Calculated properties

We ran B3LYP-D4/C-PCM with 12 explicit outer waters on aqueous [Ga(C5H7O2)(H2O)4]²⁺ (octahedral, singlet, ligand bound by 2 carbonyl O; ligand, in any protonation state: acetylacetonate) and found that its mean bond length from Ga to the ligand's carbonyl O is 1.961 Å, its Ga–water bond distance (avg.) is 2.013 angstrom, its number of H-bonds donated to outer-shell waters is 8 and its count of accepted hydrogen bonds from outer-sphere water is 3.